RPBE run on Hf1 N2 Ti1(11-20) surface (P-6m2, #187), 9.1-Å-thick slab finished: calculated bandgap energy = 0.00 eV
PBEsol run on Si1 Sn1 (I-4m2, #119) finished: a = 4.210 angstrom, unit-cell parameter c = 18.05 angstrom
LAK run on β-CuI (P6_3mc, #186), Cu-site Cd, 1-in-18 replacement finished: largest atomic spin magnetic moment = 0.283 μ_B
MACE-MPA-0 (machine-learned potential) run on CoNi2Si6 (Immm), (001) surface, 5.7 Å film finished: E_surf = 1.37 J m⁻²